With DFT (r2SCAN), we obtain for an In atom (bonded to 5 O; to 6 O without the defect; 2.81 Å from the defect) at an O vacancy holding one H (charge -1; as H on metal; the missing O was bonded to 1 In, 1 Ga and 1 Zn; nearest metals In at 1.5 Å, Ga at 1.6 Å, Ga at 2.6 Å, Ga at 3.5 Å and Ga at 3.6 Å) in a-InGaZnO4 (remark: such values missed their lab check, which had only other elements; a learned potential made the glass; the structure isn't a minimum in HSE06; metals trap two of the electrons, and in HSE06 such forms are almost never as stable as charge +1) a quadrupole coupling constant C_Q of ¹¹⁵In of 311 MHz and an electric field gradient asymmetry parameter of 0.22.